First-principles data

MoCr5Si2 [P-4m2] by r2SCAN -> reflectivity (450 nm) 59 %, reflectivity (550 nm) 59 %, reflectivity (633 nm) 61 %, reflectivity (650 nm) 61 %
ScPd$_2$Al [P6$_3$/mmc, hexagonal] by r2SCAN -> reflectivity (450 nm) 45 %, reflectivity (550 nm) 34 %, reflectivity (633 nm) 49 %, reflectivity (650 nm) 53 %
Mg$_8$Ir$_2$Sn [Immm, orthorhombic] by r2SCAN -> reflectivity (450 nm) 58 %, reflectivity (550 nm) 54 %, reflectivity (633 nm) 56 %, reflectivity (650 nm) 57 %
Co2PdP [Cmcm] by r2SCAN -> reflectivity (450 nm) 49 %, reflectivity (550 nm) 55 %, reflectivity (633 nm) 57 %, reflectivity (650 nm) 57 %
Li$_2$AgAl$_2$ [R-3m, rhombohedral] by r2SCAN -> reflectivity (450 nm) 56 %, reflectivity (550 nm) 57 %, reflectivity (633 nm) 55 %, reflectivity (650 nm) 54 %
SrRhAl$_4$Si$_2$ [P4/mmm, tetragonal] by r2SCAN -> reflectivity (450 nm) 49 %, reflectivity (550 nm) 52 %, reflectivity (633 nm) 50 %, reflectivity (650 nm) 50 %
NbMnRu2 [Fm-3m] by r2SCAN -> reflectivity (450 nm) 61 %, reflectivity (550 nm) 58 %, reflectivity (633 nm) 56 %, reflectivity (650 nm) 56 %
LaCu$_3$Ga$_2$ [Cmmm, orthorhombic] by r2SCAN -> reflectivity (450 nm) 52 %, reflectivity (550 nm) 57 %, reflectivity (633 nm) 64 %, reflectivity (650 nm) 64 %
La$_2$Y$_3$Ag$_3$ [Immm, orthorhombic] by r2SCAN -> reflectivity (450 nm) 51 %, reflectivity (550 nm) 60 %, reflectivity (633 nm) 65 %, reflectivity (650 nm) 65 %
YHf$_3$Zr$_2$N$_6$ [C2/m, monoclinic] by r2SCAN -> reflectivity (450 nm) 63 %, reflectivity (550 nm) 82 %, reflectivity (633 nm) 85 %, reflectivity (650 nm) 86 %
Cu$_3$MgFe$_2$O$_8$ [R-3m, rhombohedral] by r²SCAN+U -> reflectivity (450 nm) 23 %, reflectivity (550 nm) 31 %, reflectivity (633 nm) 23 %, reflectivity (650 nm) 22 %
SrEuTl$_2$ [P4/mmm, tetragonal] by r2SCAN -> reflectivity (450 nm) 62 %, reflectivity (550 nm) 60 %, reflectivity (633 nm) 62 %, reflectivity (650 nm) 62 %